Calculated properties

When Cd4SSeTe2 [I-42m] is calculated with revPBE0, the theoretical band gap is 2.02 eV.

We ran PBEsol on RhSn2 [I4/mcm] (-1% biaxial strain in the (001) plane) and found that its theoretical band gap is 0.00 eV. Measurements on unstrained RhSn2 (C16, I4/mcm) find a band gap of 0 eV (a metal, no gap).

When Ba3Sc4O9 (barium scandium oxide) [R-3] is calculated with GW (G₀W₀@HSE06), the theoretical band gap is 5.65 eV.

We ran HSE06 on BaHCl2 [P2/m] and found that its theoretical band gap is 6.85 eV.

When MgCd2Zn3O6 (magnesium cadmium zinc oxide) [P3m1] is calculated with DSH, the theoretical band gap is 2.28 eV.

We ran PBEsol+SOC on Ce3FeN (cerium iron nitride) [Pm-3m] (remark: not the ground state) and found that its theoretical band gap is 0.00 eV.

We ran N12-SX on In3AlAs3Sb [Pmm2] (under 2 GPa) and found that its theoretical band gap is 0.74 eV.

We ran PBEsol on YCu3B2 (yttrium copper boride) [P6/mmm] and found that its theoretical band gap is 0.00 eV.

When CdZn3S3Se [R3m] (under +4.5% shear between [0001] and [11-20]) is calculated with HSE06, the theoretical band gap is 2.30 eV.

We ran BEEF-vdW on barium calcium tantalate [P-3m1] (under +4.5% shear between [1-100] and [11-20]) and found that its theoretical band gap is 3.34 eV.

When ordered Cd0.6Hg0.4S [I-4m2] is calculated with PBEsol, the theoretical band gap is 0.34 eV.

We ran r²SCAN on dicalcium germanate [Pbam] (in the Ca2SnO4 lattice) and found that its theoretical band gap is 2.88 eV.

We ran HSE06 on Si2Se [Cmcm] (under 2 GPa) (remark: doubtful) and found that its theoretical band gap is 0.37 eV.

When HfZrS2Te2 [P-3m1] is calculated with HSE06, the theoretical band gap is 0.00 eV.

We ran HISS on Ca2Pd4SiGeAs2 [Amm2] and found that its theoretical band gap is 0.00 eV.

We ran LDA on palladium(IV) oxide [P6_3mc] (+0.5% (0001) biaxial strain) and found that its theoretical band gap is 0.94 eV.